DFT results

2H-WSe2 (P63/mmc), Re on W's site next to interstitial H, 2H polytype, at the measured lattice, charge 0 by r²SCAN (remark: such values missed their lab check, which had only other elements) => initial-state Se 3d core-level binding-energy shift relative to the perfect crystal, averaged over 4 atoms 2.2 Å from the defect center -0.02 eV, initial-state W 4f core-level binding-energy shift relative to the perfect crystal, averaged over 2 atoms 2.6 Å from the defect center 0.13 eV, initial-state W 4f core-level binding-energy shift relative to the perfect crystal, averaged over 2 atoms 3.4 Å from the defect center 0.08 eV, initial-state Se 3d core-level binding-energy shift relative to the perfect crystal, averaged over 2 atoms 3.4 Å from the defect center 0.02 eV, initial-state Se 3d core-level binding-energy shift relative to the perfect crystal, averaged over 2 atoms 3.5 Å from the defect center 0.16 eV, initial-state W 4f core-level binding-energy shift relative to the perfect crystal, averaged over 2 atoms 4.1 Å from the defect center -0.01 eV